First-principles data

Calculations on Pt7Ni5 [Pmm2] (-1% biaxial strain in the (010) plane) with DFT-HSE06 yield a density of electronic states g(E) within roughly 0.4 eV on either side of the Fermi level of 0.354 states/eV per atom, a spin polarization near E_F of -10.88 % and a highest spin magnetic moment among all atomic sites of 1.321 Bohr magnetons.
With DFT-PBEsol, we obtain for TiTa₃C₂ [C2/m] a density of electronic states g(E) within roughly 0.4 eV on either side of the Fermi level of 0.568 states/eV per atom.
Calculations on Ni₃Ag₅ [Cmmm] ((100)-layered antiferromagnetic order) with DFT-PBEsol yield a density of electronic states g(E) within roughly 0.4 eV on either side of the Fermi level of 1.244 states/eV per atom, a highest spin magnetic moment among all atomic sites of 0.239 Bohr magnetons and an energy with respect to the ferromagnetically initialized state of -0.85 meV per Ni atom.
With DFT-HSE06, we obtain for LaAu₂ [Cmmm] a density of electronic states g(E) within roughly 0.4 eV on either side of the Fermi level of 0.611 states/eV per atom.
Calculations on TiMo₃SSe₇ [Cm] (under an applied pressure of 4 GPa) with r2SCAN+D3(BJ) yield a density of electronic states g(E) within roughly 0.4 eV on either side of the Fermi level of 0.290 states/eV per atom.
Calculations on Ba3Ni2O6 [I4/mmm] (-0.8% biaxial strain in the (100) plane) with DFT-r2SCAN yield a density of electronic states g(E) within roughly 0.4 eV on either side of the Fermi level of 0.528 states/eV per atom, a spin polarization near E_F of 28.12 %, a highest spin magnetic moment among all atomic sites of 0.959 Bohr magnetons, an E(ε) − E(0) of 1.144 meV atom⁻¹ and a mean biaxial stress (tension positive) of -1.296 GPa.
With DFT (LDA), we obtain for NbW₃Se₅Te₃ [P3m1] a density of electronic states g(E) within roughly 0.4 eV on either side of the Fermi level of 0.267 states/eV per atom.
With optPBE-vdW, we obtain for Lu3InN2 [P63/mmc] a density of electronic states g(E) within roughly 0.4 eV on either side of the Fermi level of 0.305 states/eV per atom.